hydroxylated α-Al2O3(0001), with 15.3 bridging OH per nm², C atom (in a molecule with no bond to the surface; bonded to 3 H and N; one of 4 alike) of intact adsorbed SiMe2(NMe2)2, coverage 0.73 per nm²; HSE06 ΔSCF on r2SCAN+rVV10 geometries (remark: not checked against measurements); core-level C 1s binding-energy shift (relative to C bonded to 3 H and N in gaseous SiMe2(NMe2)2) -0.78 eV
non-crystalline InGaZnO4 carrying 6.9 OH per nm² of surface, C atom (in C6H19N3OTa; bonded to 3 H and N; one of 6 alike) of the adsorbed product of the step O-Ta(NMe2)4* + H2O → O-Ta(NMe2)3(OH)* + HNMe2 (earlier: Ta(NMe2)5 binds at O-H and loses NMe2 as HNMe2), surface coverage 0.86 nm⁻²; PBEsol ΔSCF on r2SCAN+rVV10 geometries (remark: not checked against measurements; one small patch, and a learned potential made the glass; the surface is metastable, as it has a lower form; the product may have lower forms); core-level C 1s binding-energy shift (relative to C bonded to 3 H and N in gaseous Ta(NMe2)5) -0.57 eV